Q: What does r2SCAN with HSE06 band edges give for a P-on-N substitution (PN) in β-strontium imide (under the most favorable growth conditions for the defect)?
A: The formation energy (charge +3, Fermi level at VBM) is -0.26 eV.

Task: estimate the r²SCAN result for Sc2FePt3Si4 in P-4m2.
Answer: η of the EFG at Fe 0.38